Simulation summary

We ran r²SCAN on Sr₃RhSn₃ (C2/m, no. 12) and found that its theoretical density is 5.64 g/cm^3, its E_compound − E_competing phases is 29 meV per atom, its atomisation energy per atom is 3.67 eV atom⁻¹ and its total density of states (TDOS) at EF is 0.52 per eV per atom.
When Ba2PaBi3 (C2/m) is calculated with r²SCAN, the theoretical density is 7.77 g/cm^3, the E_compound − E_competing phases is -47 meV per atom and the atomisation energy per atom is 3.77 eV atom⁻¹.
We ran r²SCAN on Sr₂Pt₃O₈ (R3̄m, no. 166) (no spin) and found that its theoretical density is 7.93 g/cm^3 and its atomisation energy per atom is 4.83 eV atom⁻¹.
When SrCaCl₂F₂ (P4/nmm, no. 129) is calculated with r²SCAN+rVV10, the theoretical density is 3.61 g/cm^3, the E_compound − E_competing phases is 11 meV per atom and the atomisation energy per atom is 5.05 eV atom⁻¹.